First-principles data

Compound	System	Method	Remark	Apparent activation energy relative to the separated reactants [eV]	Activation energy Ea referenced to the adsorbed state [eV]
(101) face of α-cristobalite (SiO2) bearing 4.9 single silanol groups per square nanometer	reaction O-[C3H9Si]* + Ru(EtCp)2 → O-Ru(EtCp)* + [C3H9Si]EtCp (Ru(EtCp)2 = bis(ethylcyclopentadienyl)ruthenium) at a full inhibitor layer of (dimethylamino)trimethylsilane (bound by SiMe3(NMe2) + H* → SiC3H9* + C2H7N; 2.5 per nm²), less one molecule per cell,, surface cell area 1.63 nm²	HSE06-D3(BJ)//r2SCAN+rVV10	not checked against measurements; a higher saddle may lie on the way; from a constrained structure, not a true saddle	2.98	3.86